Simulation summary

Crystal, System, Theory, Remark, Quadrupole coupling C_Q of ¹¹⁵In [MHz], Field-gradient asymmetry η
amorphous In-Zn-O with In:Zn = 2:1, "In atom (bonded to 5 O at 2.11 to 2.30 Å), quenched, defect-free, sample ID 4", r²SCAN, "such values missed their lab check, which had only other elements; a learned potential made the glass; the sign means little, as η is near 1", 233, 0.96
amorphous In-Zn-O with In:Zn = 5:1, "In atom (bonded to 5 O; 3.08 Å from the defect) at an O vacancy holding one H (charge -1; as H on metal; the missing O was bonded to 3 In; nearest metals In at 1.8 Å, In at 2.1 Å, In at 2.4 Å, In at 3.4 Å and In at 3.6 Å)", r²SCAN, "such values missed their lab check, which had only other elements; a learned potential made the glass; it may ionize in a larger cell; metals trap two of the electrons, and in HSE06 such forms are almost never as stable as charge +1", -155, 0.68
"In-Ga-Zn oxide (amorphous, 3:1:1 metal atomic ratio)", "In atom (bonded to 6 O at 2.12 to 2.25 Å) (the lower in coupling of 2 such), quenched, defect-free, sample ID 7", r²SCAN, "such values missed their lab check, which had only other elements; a learned potential made the glass", -157, 0.32
amorphous In2O3, "In atom (bonded to 5 O at 2.09 to 2.28 Å), defect-free, quenched sample 7", r²SCAN, "such values missed their lab check, which had only other elements; a learned potential made the glass", 374, 0.46